First-principles data

tetragonal HgMgSi2As4 (space group No. 82) (temperature: 300) was studied in self-consistent phonons (a learned potential corrected by r2SCAN+rVV10, on DFT's structure as the potential relaxed it when warm), where its lowest static phonon frequency in the supercell at 300 K (SCPH, r2SCAN-corrected potential) equals 30 cm-1, its static frequency of the softest cell-doubling mode at 300 K (SCPH, r2SCAN-corrected potential) equals 32 cm-1, its static-limit frequency of the softest q = 0 optical phonon at 300 K from SCPH with a machine-learned force field corrected to r²SCAN equals 44 cm-1, its static ω of the lowest optical phonon at Γ (if polar, T = 300 K, SCPH, r²SCAN-corrected ML potential) equals 44 cm-1, its σ^A (300 K, SCPH, r²SCAN+rVV10-corrected ML potential) equals 0.22 and its mean atomic volume at 300 K by SCPH with an r²SCAN-corrected machine-learned force field equals 23.59 Å3/atom.
monoclinic SnAl4BaTe8 (space group No. 5) (temperature: 300) was studied in self-consistent phonons (a learned potential corrected by r2SCAN, on DFT's structure as the potential relaxed it when warm), where its lowest static phonon frequency in the supercell at 300 K (SCPH, r2SCAN-corrected potential) equals -7 cm-1, its static frequency of the softest cell-doubling mode at 300 K (SCPH, r2SCAN-corrected potential) equals -7 cm-1, its static-limit frequency of the softest q = 0 optical phonon at 300 K from SCPH with a machine-learned force field corrected to r²SCAN equals 30 cm-1, its static ω of the lowest optical phonon at Γ (if polar, T = 300 K, SCPH, r²SCAN-corrected ML potential) equals 30 cm-1, its anharmonicity measure σ including zero-point motion at 300 K from SCPH with an r2SCAN-corrected potential equals 0.26 and its mean atomic volume at 300 K by SCPH with an r²SCAN-corrected machine-learned force field equals 35.16 Å3/atom.